4H-SiC, defect pair of a substitutional N impurity at the C site and a substitutional O impurity at the C site, h and k C sites, moment 1 μB for q = 0 and 0 μB for q = -1, metastable structure for q = 0 by HSE (remark: one charge is never the lowest (negative U); it has rearranged away from the named sites; one vibration describes it poorly; from an extrapolated curve; such barriers missed their lab check, and real ones can be far lower) -> non-radiative electron-capture barrier by Marcus theory, starting from charge state 0 0.05 eV, Marcus barrier for hole capture in charge state -1 1.04 eV
c-Si, defect pair of a substitutional C dopant and a substitutional C dopant, net spin moment: 0 μB for charge 0, 1 μB for charge -1 by HISS (remark: the spin is unsure; may be a broken-symmetry spin state; the pair isn't bound at some charges; other motions may carry the capture; such barriers missed their lab check, and real ones can be far lower) -> non-radiative electron-capture barrier by Marcus theory, starting from charge state 0 0.39 eV
β-Ga₂O₃, substitutional Pd impurity at the Ga site, 6-fold O-coordinated Ga site, mean distance 2.00 Å, total magnetic moment 0 μB for q = +1 and 1 μB for q = 0 by DD-r2SCAN (remark: such barriers missed their lab check, and real ones can be far lower) -> non-radiative electron-capture barrier by Marcus theory, starting from charge state +1 0.36 eV
monoclinic HfO₂, defect pair of a substitutional Y impurity at the Hf site and a vacant O site, 3-fold Hf-coordinated O site, mean distance 2.08 Å, total magnetic moment 0 μB for q = -1 and 1 μB for q = -2 by HSE (remark: the pair isn't bound at some charges; from an extrapolated curve; such barriers missed their lab check, and real ones can be far lower) -> non-radiative electron-capture barrier by Marcus theory, starting from charge state -1 0.13 eV
α-Al₂O₃, substitutional Ta impurity at the Al site, net spin moment: 0 μB for charge +2, 1 μB for charge +1 by DD-r2SCAN (remark: the carrier changes its orbital on the way; such barriers missed their lab check, and real ones can be far lower) -> non-radiative electron-capture barrier by Marcus theory, starting from charge state +2 2.42 eV
ordered Hf₀.₅Zr₀.₅O₂ (space group Pc, no. 7), substitutional Au impurity at the Hf site, net spin moment: 0 μB for charge +1, 1 μB for charge 0 by r²SCAN (remark: such barriers missed their lab check, and real ones can be far lower) -> non-radiative electron-capture barrier by Marcus theory, starting from charge state +1 1.39 eV